Calculated properties

- Si vacancy with added 3 H near the interface of SiO2 on the polar faces of 4H-SiC, 0.7 Å deep in 4H-SiC, interface 1, Si-face (0001) 4H-SiC/SiO2: DFT-r2SCAN (remark: one site in one model; this method missed its lab check) C–H interatomic distance, q = 0 1.093 Å, carbon–hydrogen harmonic stretching wavenumber, charge state 0 3062 cm^-1, anharmonic C-H stretch wavenumber, charge state 0 2937 cm^-1, harmonic C-D bond-stretching wavenumber, charge state q = 0 2248 cm^-1, anharmonic C-deuterium stretching vibrational frequency in the 0 charge state 2181 cm^-1
- Si dangling bond (backed by three O) with added CH3 near the interface of SiO2 on Si0.75Ge0.25(110) strained to Si, a-SiO2 side of interface 2, d = 4.3 Å: DFT-r2SCAN (remark: one site in one model; this method missed its lab check) C–H interatomic distance, q = 0 1.087 Å, carbon–hydrogen harmonic stretching wavenumber, charge state 0 3134 cm^-1, anharmonic C-H stretch wavenumber, charge state 0 3021 cm^-1, harmonic C-D bond-stretching wavenumber, charge state q = 0 2301 cm^-1, anharmonic C-deuterium stretching vibrational frequency in the 0 charge state 2239 cm^-1